Computed values

compound & space group & functional & result \\
\hline
SrRh$_2$GaGe & P4/nmm & r²SCAN & electrons per atom (filled shells, Rh 4d) 8.5; band centre from the Fermi level (filled shells, Rh 4d) -2.65 eV; electrons per atom (filled shells, Ga 4s) 1.2; band centre from the Fermi level (filled shells, Ga 4s) -6.72 eV; electrons per atom (filled shells, Ga 4p) 2.1; band centre from the Fermi level (filled shells, Ga 4p) -3.25 eV \\
Tl$_2$Cu$_2$ZrSe$_4$ & C2/m & r²SCAN & distance to the next valence band 0.25 eV \\